Crystal & Case & Method & Remark & Result \\
\hline
amorphous In-Ga-Zn oxide (In:Ga:Zn = 4:2:3) & O atom (neighbours Zn at 1.87 Å (which has 3 O), In at 2.08 Å (4 O), In at 2.17 Å (6 O); 2.66 Å from the defect) at an O vacancy (charge +1; the missing O was bonded to 2 In and 2 Zn; nearest metals In at 1.9 Å, Zn at 2.2 Å, In at 2.3 Å, Zn at 2.6 Å and In at 3.4 Å) & LAK on r2SCAN geometries & not checked against measurements; a learned potential made the glass; this form is never the stable one in HSE06 & isotropic ¹⁷O hyperfine coupling -43.0 MHz; principal ¹⁷O hyperfine value (smallest in size) -31.9 MHz; principal ¹⁷O hyperfine value (middle in size) -32.1 MHz; principal ¹⁷O hyperfine value (largest in size) -65.1 MHz \\
loss of NO from Ir(CO)$_{2}$(NO) to give Ir(CO)$_{2}$ in the gas phase & - & CCSD(T)//ωB97X-D3(BJ) & not checked against measurements; some of this molecule's thresholds have a large triples correction & bond dissociation energy at 0 K 2.10 eV \\
Mo(OH)(a) → MoO(a) + H(a) on the Si-terminated (110) face of Mo$_{5}$Si$_{3}$ & - & harmonic transition-state theory on RPBE//rev-vdW-DF2 & the barrier may be too low, as DFT didn't follow the whole path & log10 of the forward rate constant in s⁻¹ (200 °C) 1.5; log10 of the forward rate constant in s⁻¹ (300 °C) 3.4; log10 of the forward rate constant in s⁻¹ (400 °C) 4.8; log10 of the backward rate constant in s⁻¹ (300 °C, per site at unit coverages) 1.3 \\
amorphous BN with sp² bonding & reaction B-N + HF → B-F + H-N of one molecule with one B-N bond, attack on the B of an BN3 unit at one 1.46 Å bond chosen for a low saddle point, leaving N shared by 3 B at 95° and 139° to that bond & PBE0-D3(BJ) on r2SCAN+rVV10 geometries & the glass is a bond-switching model & computed gap of the cell at Γ (before the molecule comes) 4.21 eV; computed gap of the cell at Γ (with the molecule beside it, before it reacts) 4.32 eV; computed gap of the cell at Γ (in the product) 4.51 eV \\
vacuum-separated HfO$_{2}$ (101) slab containing 3 cation planes and constructed from the nonpolar orthorhombic structure (space group Pbcn) & Miller indices referred to a 4.9 × 5.7 × 5.2 Å cell, clean surface & r2SCAN+rVV10 & not checked against measurements; the film left that phase as it relaxed, and what it became depends on the search & mean bond length in cation layer 1 (counted from the surface, mean of both faces) 2.050 Å; mean bond length in cation layer 2 (counted from the surface, mean of both faces) 2.092 Å \\
reaction Mo(N(CH3)2)3* → Mo(N(CH3)2)2* + N(CH3)2* on Si-terminated tetragonal MoSi2(112) & - & optB88-vdW//rev-vdW-DF2 & the same calculation in rev-vdW-DF2 missed its lab check; the surface itself rearranges; the barrier may be too low, as DFT didn't follow the whole path & activation barrier from the adsorbed reactant 0.62 eV \\
freestanding (110) film of cubic-phase CeO$_{2}$ (fluorite, space group Fm-3m) with a thickness of 5 cation layers & clean slab & r2SCAN+rVV10 & not checked against measurements & surface energy (mean of both faces) 1.45 J/m2; energy relative to the bulk cubic (fluorite, Fm-3m) phase 752.9 meV per cation; magnitude of the difference between its faces' vacuum levels 0.00 eV \\
antipolar Pbca phase of Hf$_{0.5}$Zr$_{0.5}$O$_{2}$ with 6.25% Ce substitution on the cation sublattice & epitaxially strained to the (111) plane of the polar phase at +1% biaxial strain, in its own lowest-energy orientation, single Hf$_{15}$Zr$_{15}$Ce$_{2}$O$_{64}$ SQS & r2SCAN+rVV10 & not checked against measurements & shortest edge of the pseudocubic cell 5.075 Å; middle edge of the pseudocubic cell 5.108 Å; longest edge of the pseudocubic cell 5.279 Å \\